Computed values

r²SCAN predicts that KAgCl3 (space group No. 167) (under biaxial strain of -1.6% in the (0001) plane) has a density of states N(E) averaged over approximately EF ± 0.2 eV of 0.258 states/eV per atom, an E(ε) − E(0) of 2.331 meV/atom and an avg. in-plane stress (+ = tension) of -0.854 GPa.
r²SCAN gives TaNbPd (space group P4/nmm) (-3% biaxial strain in the (001) plane) a density of states N(E) averaged over approximately EF ± 0.2 eV of 0.677 states/eV per atom, an E(ε) − E(0) of 28.62 meV/atom and an avg. in-plane stress (+ = tension) of -9.152 GPa.
MS0 predicts that NbPd3Pt5 (space group No. 44) (remark: doubtful: the average over energy may be far from the value at the Fermi level itself, and can even change the other way) has a density of states N(E) averaged over approximately EF ± 0.2 eV of 0.840 states/eV per atom.
BLYP predicts that Ca2TiSnPN3 (space group No. 6) (under biaxial strain of -2.4% in the (001) plane) has a density of states N(E) averaged over approximately EF ± 0.2 eV of 0.081 states/eV per atom.
vdW-DF3-opt2 predicts that LaCoGeN (space group No. 129) has a density of states N(E) averaged over approximately EF ± 0.2 eV of 0.500 states/eV per atom.
PBEsol predicts that BaBi2 (space group Cmcm) has a density of states N(E) averaged over approximately EF ± 0.2 eV of 0.356 states/eV per atom and an energy difference ΔE with respect to the P21/m phase of 16.56 meV/atom.
WC predicts that Ti3Co3GeSi2 (space group P-6) has a density of states N(E) averaged over approximately EF ± 0.2 eV of 0.763 states/eV per atom.
PBEsol gives Mn6Si3Ge (space group No. 160) (P = 6 GPa) a density of states N(E) averaged over approximately EF ± 0.2 eV of 0.940 states/eV per atom, a spin polarization P close to the Fermi level of 60.96 % and a largest on-site spin moment of 0.970 μB.
HSE06 gives CaScAl6 (space group No. 123) (under biaxial strain of +3% in the (001) plane) a density of states N(E) averaged over approximately EF ± 0.2 eV of 0.295 states/eV per atom.
LDA gives Fe3Rh2 (space group P4/mmm) a density of states N(E) averaged over approximately EF ± 0.2 eV of 0.964 states/eV per atom, a spin polarization P close to the Fermi level of -50.84 % and a largest on-site spin moment of 3.111 μB.
PBEsol predicts that CoPtAg2Al4 (space group No. 99) has a density of states N(E) averaged over approximately EF ± 0.2 eV of 0.324 states/eV per atom, a spin polarization P close to the Fermi level of -3.00 %, a largest on-site spin moment of 0.593 μB, a MAE (positive for easy axis) of 0.000 meV/atom, a Ku of -0.005 MJ/m³ and an element-resolved orbital moment for the most magnetic element of 0.020 μB.
PBEsol predicts that MgPd4Au4 (space group No. 139) has a density of states N(E) averaged over approximately EF ± 0.2 eV of 0.435 states/eV per atom.
r2SCAN+rVV10 gives a sheet of NaC12 a density of states N(E) averaged over approximately EF ± 0.2 eV of 0.186 states/eV per atom.
WC predicts that Rh2Pt7 (space group Fmmm) has a density of states N(E) averaged over approximately EF ± 0.2 eV of 1.884 states/eV per atom.
LDA (VWN) gives NiPt2 (space group Cmmm) a density of states N(E) averaged over approximately EF ± 0.2 eV of 1.791 states/eV per atom, a spin polarization P close to the Fermi level of -33.53 % and a largest on-site spin moment of 0.578 μB.
HSE06 predicts that La3B2C2N2 (space group No. 12) has a density of states N(E) averaged over approximately EF ± 0.2 eV of 0.175 states/eV per atom.
r²SCAN gives CdAg3 (space group No. 12) a density of states N(E) averaged over approximately EF ± 0.2 eV of 0.242 states/eV per atom, an avg. Fermi velocity vF of 13.10 10⁵ m/s and an energy difference ΔE with respect to the Pm-3m phase of 8.55 meV/atom.
PBEsol+SOC gives Rb3OsS4 (space group No. 139) a density of states N(E) averaged over approximately EF ± 0.2 eV of 0.737 states/eV per atom, a largest on-site spin moment of 0.207 μB and a largest orbital moment magnitude on any atom of 0.027 μB.
BLYP gives MAX-phase Ta2GaC (under biaxial strain of +2% in the (0001) plane, other dimensions fixed) a density of states N(E) averaged over approximately EF ± 0.2 eV of 0.476 states/eV per atom, an E(ε) − E(0) of 14.48 meV/atom and an avg. in-plane stress (+ = tension) of 7.215 GPa.
r²SCAN predicts that Nb2Ru3 (space group No. 139) has a density of states N(E) averaged over approximately EF ± 0.2 eV of 0.661 states/eV per atom.
r²SCAN predicts that TaNbC2 (space group P-6m2) (at 20 GPa) has a density of states N(E) averaged over approximately EF ± 0.2 eV of 0.338 states/eV per atom and an avg. Fermi velocity vF of 4.961 10⁵ m/s.
PBEsol gives Ga4Se3S2 (space group No. 12) a density of states N(E) averaged over approximately EF ± 0.2 eV of 0.199 states/eV per atom.
r²SCAN predicts that Nb4Mo3Ni2 (space group No. 164) (ε_[1-100] = -1.5%, uniaxial) has a density of states N(E) averaged over approximately EF ± 0.2 eV of 1.023 states/eV per atom, an E(ε) − E(0) of 1.824 meV/atom and a uniaxial stress σ (positive in tension) of -2.622 GPa.
r2SCAN+rVV10 gives ThFe2Si2 (space group I4/mmm) a density of states N(E) averaged over approximately EF ± 0.2 eV of 0.596 states/eV per atom.
HSEsol predicts that 1T-PdSe2 (+2% uniaxial deformation along [1-100], cell otherwise fixed) has a density of states N(E) averaged over approximately EF ± 0.2 eV of 0.293 states/eV per atom, an avg. Fermi velocity vF of 5.535 10⁵ m/s, an E(ε) − E(0) of 3.928 meV/atom and a uniaxial stress σ (positive in tension) of 3.281 GPa.
PBEsol gives Zr2MoCoIr2Si3 (space group No. 38) (lattice parameters set to Ti2MoCoIr2Si3 values) a density of states N(E) averaged over approximately EF ± 0.2 eV of 0.643 states/eV per atom.
PBEsol predicts that MnFe2PtCo2 (space group No. 65) (remark: doubtful: the cells may differ in a second way, such as a distortion that only some of them made, so their differences needn't come from the stated change) has a density of states N(E) averaged over approximately EF ± 0.2 eV of 0.878 states/eV per atom, a spin polarization P close to the Fermi level of -60.90 % and a largest on-site spin moment of 3.313 μB.
WC gives WO2 (space group No. 225) a density of states N(E) averaged over approximately EF ± 0.2 eV of 1.464 states/eV per atom and an avg. Fermi velocity vF of 2.038 10⁵ m/s.
PBEsol predicts that Mg4IrNiIn2 (space group No. 187) (lattice parameters set to Mg4IrPtIn2 values) has a density of states N(E) averaged over approximately EF ± 0.2 eV of 0.553 states/eV per atom, a polycrystalline shear modulus in the Voigt-Reuss-Hill approximation of 27.19 GPa, a Hill Young's modulus EH of 72.43 GPa, a second-order elastic constant C11 of 127.0 GPa, a second-order elastic constant C12 of 80.83 GPa and a second-order elastic constant C13 of 31.57 GPa.
LDA gives Ti6Bi2O (space group No. 12) a density of states N(E) averaged over approximately EF ± 0.2 eV of 0.884 states/eV per atom.
HSE06 gives FeIn4 (space group No. 229) a density of states N(E) averaged over approximately EF ± 0.2 eV of 0.364 states/eV per atom.
r²SCAN predicts that Ti3HfCN3 (space group No. 123) (ε_[110] = +3%, uniaxial) has a density of states N(E) averaged over approximately EF ± 0.2 eV of 0.388 states/eV per atom, an E(ε) − E(0) of 13.14 meV/atom and a uniaxial stress σ (positive in tension) of 13.21 GPa.